RbLuS2 (0001) deposited on CaS (100) was studied in r²SCAN+rVV10 with HSE06 band edges, where its valence band offset (film relative to the substrate) equals 2.98 eV and its conduction band offset (film relative to the substrate) equals 2.82 eV.

a vertical PdSe2/In2Se3-tet heterostructure of monolayers was studied in r²SCAN+rVV10 with HSE06 band edges (remark: this method failed a lab check: barrier for holes), where its valence band offset (bottom layer relative to the top layer) equals 0.424 eV.

Within r²SCAN+rVV10 with HSE06 band edges, monoclinic Al2O3 (100) deposited on cubic CdS (110), coincidence cell 2 is found to have a valence band offset (film relative to the substrate) of -1.59 eV and a conduction band offset (film relative to the substrate) of 2.94 eV.

Within r²SCAN+rVV10 with HSE06 band edges, NaHoS2 (10-14) deposited on MgI2 (01-11) (remark: 4f levels left out) is found to have a valence band offset (film relative to the substrate) of -0.167 eV and a conduction band offset (film relative to the substrate) of -1.19 eV.

Within r²SCAN+rVV10, ZrTe5 (010) deposited on WC (10-11) is found to have a work of separation of 1.54 J/m^2, a minimum atom–atom distance between film and substrate of 2.71 Å and a contact potential difference of 0.337 eV.

SrZnO2 (100) deposited on SiO2 (110) [I-42d] was studied in r²SCAN+rVV10 with HSE06 band edges, where its valence band offset (film relative to the substrate) equals 4.24 eV and its conduction band offset (film relative to the substrate) equals 0.270 eV.

The (121) surface of Ag2GaAlTe4 (I-4) was studied in r²SCAN, where its surface energy per unit area equals 0.40 J/m^2.

Ag (110) deposited on NdScO3 (001) was studied in r²SCAN+rVV10 with HSE06 band edges (remark: this method failed a lab check: a barrier's change between two metals on one substrate; 4f levels left out), where its Schottky barrier Φn equals 3.42 eV and its Schottky barrier Φp equals 2.70 eV.

Ba2PCl (0001) deposited on GaAs (111)B was studied in r²SCAN+rVV10, where its work of separation equals 0.286 J/m^2, its minimum atom–atom distance between film and substrate equals 2.39 Å and its interface dipole equals -0.841 eV.

the AlAs0.875Sb0.125/GaAs0.625Sb0.375 heterojunction grown on AlP0.625Sb0.375(001) was studied in HSE06 + SOC, where its conduction band offset (second layer relative to the first layer) equals -0.0944 eV, its valence band offset (first layer relative to the second layer) equals -0.828 eV, its calculated band gap Eg of the first layer equals 1.74 eV and its calculated band gap Eg of the second layer equals 0.819 eV.

the Cu–CdTe (001) interface was studied in r²SCAN, where its γ_int equals 1.07 J/m^2.

Within r²SCAN+rVV10, Co2MnSn (110) deposited on AlAs (110) (remark: this method failed a lab check: work of separation) is found to have a work of separation of 1.98 J/m^2.

P-6m2 WC(10-10) on Pm-3m FeCo(110) was studied in r²SCAN+rVV10, where its work of separation equals 4.97 J/m^2, its minimum atom–atom distance between film and substrate equals 1.88 Å and its contact potential difference equals 0.387 eV.

Within r²SCAN, HfTaN3 (#62) is found to have a cell volume per atom of 10.6 Å³ per atom.

MoO3 (100) deposited on SrTiO3 (110) was studied in r²SCAN+rVV10, where its work of separation equals 0.328 J/m^2, its minimum atom–atom distance between film and substrate equals 2.71 Å and its interface dipole equals 0.214 eV.

the BaSnO3/SrHfO3 heterojunction grown on SrHfO3(001) was studied in a dielectric-dependent hybrid + SOC, where its valence band offset (first layer relative to the second layer) equals -0.0703 eV, its calculated band gap Eg of the first layer equals 3.26 eV and its calculated band gap Eg of the second layer equals 6.44 eV.

Within r²SCAN+rVV10, Ba5Sb4 (100) deposited on NaCl (100) is found to have a work of separation of 0.325 J/m^2, a minimum atom–atom distance between film and substrate of 3.08 Å and an interface dipole of 1.25 eV.

hexagonal C (0001) deposited on trigonal La2O3 (0001) was studied in r²SCAN+rVV10, where its minimum atom–atom distance between film and substrate equals 3.15 Å and its interface dipole equals -0.359 eV.

Within r²SCAN+rVV10, the Nb2CS2/1L BiOBr junction is found to have an ideal work of separation (unrelaxed) of 0.255 J/m^2, a sheet-to-surface distance of 3.26 Å, a WF of the contact of 5.74 eV and a shift of the vacuum level caused by the 2D overlayer of -0.0938 eV.

Within r²SCAN+rVV10, AlWO4 (20-1) deposited on PbS (110) is found to have a work of separation of 0.464 J/m^2, a minimum atom–atom distance between film and substrate of 2.41 Å and an interface dipole of 0.790 eV.

Zr3Al3C5 (0001) deposited on LaS (100) was studied in r²SCAN+rVV10, where its work of separation equals 1.69 J/m^2, its minimum atom–atom distance between film and substrate equals 2.74 Å and its contact potential difference equals 2.34 eV.

Within r²SCAN with HSE06 band edges, the Cr–CdS (10-10) interface (remark: this method failed a lab check: a barrier's change between two contacts on one III–V crystal; this method failed a lab check: a barrier's change between two nitrides or other such compounds on Si or Ge) is found to have a Schottky barrier Φn of 0.00278 eV and a Schottky barrier Φp of 2.16 eV.

Within r²SCAN+rVV10, TiN (100) deposited on SrAs (10-10) is found to have a minimum atom–atom distance between film and substrate of 2.66 Å and an interface dipole of 0.142 eV.

Within r²SCAN+rVV10 with HSE06 band edges, Si2N2O (110) deposited on Sb2TeSe2 (0001) is found to have a valence band offset (film relative to the substrate) of -1.55 eV and a conduction band offset (film relative to the substrate) of 4.60 eV.